| formula | symmetry | system | theory | remark | result |
|---|---|---|---|---|---|
| In3GaAs3Sb | P4/mmm | - | BEEF-vdW | - | cell volume per atom 25.2 Å³ per atom |
| Ni6InSb | P4/mmm | - | TPSS | - | average DOS within approximately ±0.2 eV of the Fermi level 0.708 states/eV per atom |
| trigonal ScBN$_{2}$ | P3m1 | - | DFT-PBEsol | doubtful: the cell is unstable against strain in DFT | elastic constant C$_{11}$ -222.5 GPa; elastic constant C$_{12}$ 535.6 GPa; elastic constant C$_{13}$ 150.1 GPa; elastic constant C$_{33}$ 415.3 GPa; elastic constant C$_{44}$ -125.0 GPa |
| rhombohedral ZnIn$_{2}$GeO$_{6}$ | R3 | uniaxial strain ∥ [0001]: -0.8% | MACE-MPA-0+D3(BJ) (machine-learned potential) | - | cell volume per atom 11.4 Å³ per atom |